DFT results

Compound	Symmetry	Theory	Pressure shift rate of the highest-frequency vibrational mode [cm-1/GPa]	Grüneisen parameter of the highest-frequency mode	Lowest mode Grüneisen parameter γ<sub>i</sub>, excluding modes below 50 cm-1	Modulus of volume elasticity [GPa]	experiment
lutetium(III) oxide (Lu<sub>2</sub>O<sub>3</sub>)	Ia-3	r2SCAN	5.0	1.34	-0.8	164	bulk modulus 139 GPa (293 K)
BaCa2In6O12	P-6	r2SCAN	6.0	1.48	0.3	149	-
CaNb<sub>4</sub>O<sub>11</sub>	P6<sub>3</sub>22	r2SCAN	5.1	1.01	-1.67	176	-
ordered CdGe<sub>0.5</sub>Si<sub>0.5</sub>P<sub>2</sub>	I-4	r2SCAN	8.2	1.39	-1.1	78	-
bismuth oxysulphide (Bi<sub>2</sub>O<sub>2</sub>S)	I4/mmm	r2SCAN	5.9	1.17	0.75	91	-
Ga3AlN4	Pm	r2SCAN	4.5	1.26	-0.3	201	-
Ag<sub>3</sub>F<sub>7</sub>Zn<sub>2</sub>	I4/mmm	r2SCAN	13.1	2.38	-0.4	86	-
LaRuGe3	I4mm	r2SCAN	3.9	1.50	0.5	104	-